{"formula": "cubic NiAl", "sg": "Pm-3m, #221", "case": "suspended 0.47 nm diameter [110]-oriented nanowire, 6 atoms per repeat, as Al3Ni3", "xc": "r2SCAN", "remark": "magnetic here, unlike the bulk, perhaps spuriously; functionals differ widely on its moments; its moments gain little, and may vanish with more k-points", "electronic density of states at the Fermi energy, N(EF) [states/(eV atom)]": 0.467}
{"formula": "orthorhombic LuSi", "sg": "Cmcm, #63", "case": "random vacancies on the Si sublattice, 6.2 per 100 lattice sites, or 12% of the Si sites", "xc": "LDA on PBEsol geometries", "electronic density of states at the Fermi energy, N(EF) [states/(eV atom)]": 0.61}
{"formula": "cubic Al₃Sc", "sg": "Pm-3m, #221", "case": "freestanding 1.89 nm thick membrane with (111) surface orientation, made, 8 atomic layers, with 3.5 O atoms/nm² adsorbed in an ordered layer on the top face", "xc": "r2SCAN", "density of states at the Fermi energy per conductor atom [states/(eV atom)]": 0.322}
{"formula": "cubic V₃Si", "sg": "Pm-3n, #223", "case": "random distribution of vanadium vacancies, 6.2 per 100 lattice sites, or 8% of the V sites", "xc": "PBEsol", "electronic density of states at the Fermi energy, N(EF) [states/(eV atom)]": 1.1}